| compound | space group | system | method | solute local moment [Bohr magnetons] | difference in total spin moment between the defective and perfect supercells, M(defect) − M(perfect) [Bohr magnetons] |
|---|---|---|---|---|---|
| fcc copper | - | Co-vacancy complex, minimum-energy geometry along the jump path | r2SCAN meta-GGA | 1.8 | 1.9 |
| Co | Fm-3m | Mn on Co's site | DFT (PBEsol) | 2.5 | 1.1 |
| Ni | Fm-3m | Au on Ni's site | DFT (PBEsol) | 0.0 | -1.1 |